DFT results

DFT-r2SCAN gives a Si dangling bond (backed by three Si, a model of the Pb1 centre) near the interface of SiO2/Si(001) (model 3) (1.1 Å into the Si from interface 1, Fermi level at the VBM of Si, against H2 molecules) (remark: one site in one model; not checked against measurements) a formation energy from the H-passivated site (charge +1) of 1.12 eV, a formation energy from the H-passivated site (charge 0) of 0.99 eV and a formation energy from the H-passivated site (charge -1) of 1.82 eV.